First-principles data

Within DFT (r2SCAN), an In atom (bonded to 5 O; 3.46 Å from the defect) at interstitial H (charge +1; as a hydroxyl; nearest metals Ga at 2.4 Å, Zn at 2.5 Å, In at 2.7 Å, Ga at 2.8 Å and In at 3.1 Å) in amorphous InGaZnO4 (remark: such values missed their lab check, which had only other elements; a learned potential made the glass) is found to have a quadrupole coupling C_Q of ¹¹⁵In of 289 MHz and a field-gradient asymmetry η of 0.16.
AcBbA BcCaB-stacked bilayer In2S3 (α-In2Se3 structure) with the tetrahedral sides facing each other (stacking listed bottom to top, anions in uppercase, symmetric dual-gate doping, electronic temperature 300 K, fixed atomic positions, step = top minus bottom vacuum potential, both extrapolated to the midplane between the outermost atoms) was studied in DFT-LDA (remark: the same calculation in r2SCAN+rVV10 missed its lab check), where its electrostatic potential step with 3×10¹³ holes per cm² equals 2.0 mV, its electrostatic potential step with 1×10¹³ holes per cm² equals 3.2 mV, its electrostatic potential step with 0.3×10¹³ holes per cm² equals 5.4 mV, its electrostatic potential step with no carriers equals 9.2 mV, its electrostatic potential step with 0.3×10¹³ electrons per cm² equals 7.6 mV and its electrostatic potential step with 1×10¹³ electrons per cm² equals 4.3 mV.
Within RPBE//rev-vdW-DF2, the reaction AlCl3F* → AlCl3* + F* on Al/Rh-terminated RhAl(110) (remark: this method puts whole depositions too far uphill) is found to have a reaction energy (each species adsorbed separately) of 0.42 eV.
An O atom (bonded to 3 In and 1 Zn; 3.47 Å from the defect) at an O vacancy (charge 0; the missing O was bonded to 3 In; nearest metals In at 1.8 Å, In at 1.8 Å, In at 3.0 Å, In at 3.2 Å and In at 3.5 Å) in amorphous In-Ga-Zn oxide (In:Ga:Zn = 10:1:1) was studied in DFT (r2SCAN) (remark: not checked against measurements; a learned potential made the glass; with the core hole its sign may differ), where its initial-state O 1s binding-energy shift (relative to its element's mean in the defect-free film) equals -0.30 eV and its initial-state O 1s binding-energy shift (relative to the same atom without the defect) equals -0.16 eV.
An O atom (bonded to 1 Al at 1.84 Å, 1 Hf at 1.95 Å and 1 Ti at 2.07 Å; 1.3 Å outside the electrode's outer plane) in a stack of a-HfO2 between two Ti3AlC(001) contacts was studied in PBEsol ΔSCF on r2SCAN geometries (remark: atoms' shifts narrowly missed their lab check; one small model of the interface; the stack's own moments are left out; the shift's zero is unsure by a few tenths of an eV), where its core-level O 1s binding-energy shift (relative to the mean line 3 to 5.5 Å from the metal in the amorphous HfO2) equals -0.54 eV, its initial-state part of the O 1s shift (relative to the mean line 3 to 5.5 Å from the metal in the amorphous HfO2) equals -0.24 eV and its final-state (screening) part of the O 1s shift (relative to the mean line 3 to 5.5 Å from the metal in the amorphous HfO2) equals -0.30 eV.
The reaction Cu* + DME(g) → Cu(DME)* (DME = 1,2-dimethoxyethane) at a top Cu atom (originally bonded to 4 Cl) on CuCl2(001) (1.67 nm² cell) was studied in r2SCAN+rVV10 (remark: not checked against measurements; a lower magnetic state may exist; a state may be metastable), where its reaction energy of the ligand's uptake equals 0.17 eV.
Within one-shot HSE06 on r2SCAN+rVV10 orbitals and geometries, an isolated slab with 8 metal-atom layers built from bulk P21/c ZrO2 in the (110) orientation (with 1 adsorbed H2O per face in a 39 Å² surface unit cell) (remark: not checked against measurements; sensitive to the arrangement of H; the k-mesh can miss a band edge) is found to have an ionisation energy (mean of both faces) of 7.58 eV, an electron affinity (mean of both faces) of 2.14 eV and a calculated band gap (counting any surface states) of 5.44 eV.
A Cl atom (bonded to Al; one of 2 alike) of intact adsorbed AlCl3 on (2×2)-O/Ru(0001) (0.25 ML, hcp hollow) (surface coverage 0.99 nm⁻²) was studied in PBEsol ΔSCF on r2SCAN+rVV10 geometries (remark: not checked against measurements), where its core-level Cl 2p3/2 binding-energy shift (relative to Cl bonded to Al in gaseous AlCl3, after adding the adsorbate-free surface's work function) equals -2.48 eV.
Within r2SCAN+rVV10, one Sc atom on a free-standing trigonal-prismatic (1H) WSe2 monolayer missing one Se atom from its upper face (adatom arriving from the upper side, at its relaxed position, 80-atom periodic layer) is found to have a highest filled level relative to the vacuum (on the atom's side) of -4.61 eV and a lowest empty level relative to the vacuum (on the atom's side) of -4.00 eV.
(H2)_i in amorphous In–Ga–Zn–O (In:Ga:Zn = 1:3:2) (Fermi energy at the conduction band edge, relative to gaseous H2) was studied in hybrid DFT (HSE06) (remark: a learned potential made the glass; not checked against measurements), where its standard deviation over sites beside voids of the formation energy (charge 0, where H2 stays whole) equals 0.09 eV.
the TiN(100)-supported Ni_2 cluster (bare support) (lowest-energy isomer identified, without surface reaction) was studied in RPBE (remark: the same calculation in r2SCAN+rVV10 missed its lab check), where its binding energy per atom against isolated adatoms (positive if bound) equals 0.52 eV, its energy to detach one atom as an isolated adatom equals 1.04 eV, its energy per atom relative to the bulk metal equals 1.42 eV and its binding energy per atom against free atoms (positive if bound) equals 2.71 eV.
The etch step F2(g) → F (on a further Si and a further Si) + F (on a further Si), with the surface's Si-Si parted (the first reaction of F2 near the C-Si back bond of (*Si)CF3; once the site has reacted with 2 F2; C in place of the reacting Si atom) on Si(100)-2×1 with the dangling bond of every dimer atom saturated by one F (in-plane cell area of 1.18 nm²) was studied in r2SCAN+rVV10, where its change in the cell's outward dipole (with the products adsorbed, from the surface before the step) equals -0.09 e Å.